{"compound": "initially bare NbN(100), after replacing 5.2 N per nm² by O", "system": "removal of one surface atom as NbO2(g), 0.78 nm² cell", "method": "RPBE//r2SCAN+rVV10", "remark": "not checked against measurements; an upper bound; the slab may be too thin", "removal energy of the most easily removed site found, with surface species providing any ligands [eV]": 4.96}
{"compound": "reconstructed clean β-Ga2O3(010) surface after adsorption of 7.3 HBr molecules per nm²", "system": "removal of one surface atom as GaBr3(g), periodic surface cell, 1.37 nm² in area", "method": "RPBE//r2SCAN+rVV10", "remark": "not checked against measurements; a rebuilt layer, which a real surface needn't reach; an upper bound", "removal energy of the most easily removed site found, with surface species providing any ligands [eV]": 0.02}
{"compound": "ZrN (100) surface, bare before adsorption, with 7.2 × 10¹⁴ O atoms/cm² adsorbed", "system": "removal of one surface atom as ZrO2(g), periodic surface cell, 0.84 nm² in area", "method": "r2SCAN+rVV10", "remark": "not checked against measurements; a rebuilt layer, which a real surface needn't reach; an upper bound; the slab may be too thin", "removal energy of the most easily removed site found, with surface species providing any ligands [eV]": 9.36}
{"compound": "I adsorbed on clean Si(100)-p(2×2) with tilted dimers, 8.5 atoms/nm²", "system": "removal of one surface atom as SiI4(g), periodic surface cell, 1.18 nm² in area", "method": "RPBE//r2SCAN+rVV10", "remark": "not checked against measurements; a rebuilt layer, which a real surface needn't reach; an upper bound", "removal energy of the most easily removed site found, with surface species providing any ligands [eV]": -0.80}